| crystal | space group | case | functional | remark | polycrystalline longitudinal elastic wave velocity v_l [km/s] | isotropic aggregate V_S [km/s] | θ_D^el [K] | lab value |
|---|---|---|---|---|---|---|---|---|
| cubic CuPt₄U | #216 | - | PBEsol | - | 4.505 | 2.387 | 310.4 | - |
| cubic AlNbO₆Pb₂ | #225 | keeping the Ba₂AlNbO₆ lattice | SevenNet-l3i5 (machine-learned potential) | - | 5.317 | 2.861 | 402.9 | - |
| cubic Mn₆PdRu | #200 | - | MACE-MPA-0 (machine-learned potential) | not the ground state | 4.130 | 2.091 | 298.6 | - |
| cubic CdPo | #216 | - | PBEsol | - | 2.671 | 1.255 | 125.8 | - |
| cubic InIr₇ | #225 | - | PBEsol | - | 5.259 | 2.946 | 399.7 | - |
| cubic AlNiTaW | #216 | - | EAM (force field) | - | 3.977 | 1.628 | 218.0 | - |
| double perovskite Ba₂CdO₆W | - | - | MACE-MPA-0 (machine-learned potential) | - | 4.935 | 2.606 | 348.7 | - |
| cubic Ba₃GeO | #221 | - | MACE-MPA-0 (machine-learned potential) | - | 3.649 | 2.039 | 214.1 | - |
| TiOsFeAl | F-43m | - | PET-OMat-S (machine-learned potential) | - | 5.758 | 3.102 | 433.0 | - |
| cubic HgPd₇ | #225 | - | PET-MAD-S 1.6 (machine-learned potential) | - | 4.127 | 1.833 | 247.0 | - |
| cubic IrLu₂Ru | #225 | - | MACE-MPA-0 (machine-learned potential) | - | 3.916 | 2.095 | 263.4 | - |
| CaLa2O4 | Fd-3m | - | MACE-MPA-0 (machine-learned potential) | - | 5.342 | 2.853 | 356.0 | - |
| cubic Fe₄SiTi₃ | #229 | - | MACE-MPA-0 (machine-learned potential) | - | 7.272 | 4.178 | 603.7 | - |
| cubic CaIn₃ | #221 | - | PBEsol | - | 3.440 | 1.932 | 219.1 | - |
| cubic Na₄NbO₁₂Ta₃ | #229 | - | SevenNet-0 (machine-learned potential) | - | 7.329 | 4.071 | 578.7 | - |
| trigonal Fe₂In | #164 | - | r2SCAN | - | 4.885 | 2.539 | 345.4 | - |
| cubic FeZn₇ | #225 | - | MACE-MPA-0 (machine-learned potential) | - | 4.185 | 2.095 | 290.1 | - |
| cubic B₁₂Ta | #225 | - | PET-OMat-S (machine-learned potential) | - | 9.668 | 5.917 | 990.1 | - |
| tetragonal Ge₂V | #139 | - | PBEsol | - | 6.289 | 3.866 | 522.8 | - |
| VO2 | Fm-3m | on the lattice of WO2 | PET-OMat-S (machine-learned potential) | - | 6.663 | 3.647 | 549.3 | unstrained VO2 (phase not stated): Debye temperature 700 K (powder, calorimetric, from heat capacity at 150 K, insulating phase) |
| orthorhombic CoInPd₄ | #65 | - | PBEsol | - | 4.792 | 2.306 | 315.2 | - |
| L12 Pd3Sn | Pm-3m | - | WC | - | 4.720 | 2.351 | 312.6 | - |
| monoclinic FeIrZn₄ | #12 | - | r2SCAN | - | 4.761 | 2.449 | 343.9 | - |
| cubic CoGaRuZr | #216 | - | MACE-MPA-0 (machine-learned potential) | - | 5.783 | 3.081 | 417.1 | - |
| CaAg | Pm-3m | - | SevenNet-0 (machine-learned potential) | - | 3.536 | 1.804 | 203.8 | - |
| rock-salt SbY | - | - | PET-MAD-S 1.6 (machine-learned potential) | - | 4.260 | 2.475 | 263.6 | - |
| cubic Ir₂Ta | #227 | keeping the TaCo₂ lattice | SevenNet-l3i5 (machine-learned potential) | - | 6.014 | 2.894 | 415.5 | - |
| fluorite-type CoSi2 | Fm-3m | - | SevenNet-0 (machine-learned potential) | - | 5.841 | 1.597 | 231.6 | Debye temperature 520 K (calorimetric, low-temperature specific heat) |
| cubic GaHgIr₂ | #225 | - | PET-MAD-S 1.6 (machine-learned potential) | - | 3.482 | 0.747 | 101.6 | - |
| PdNi2In | P4/mmm | - | PBEsol | - | 5.005 | 2.492 | 348.7 | - |
| cubic PtTi | #198 | keeping the PtAl lattice | PBEsol | - | 4.564 | 0.608 | 85.12 | - |
| cubic O₄SiSn | #216 | - | SevenNet-l3i5 (machine-learned potential) | - | 7.022 | 2.864 | 340.6 | - |